Calculated properties

With r2SCAN, we obtain for Se on Si's site next to interstitial H in diamond cubic Si (space group Fd-3m) (charge +1, C3v symmetry, local vibrational mode: the highest of 2, mainly a stretch of Si-H) a fraction of the mode's kinetic energy localized on the defect's H atom of 0.97, a kinetic energy distribution (KED) fraction for one silicon atom 1.51 Å from the defect's hydrogen of 0.03 and a vibration angle of the defect's H atom from a ⟨111⟩ direction of 0 deg.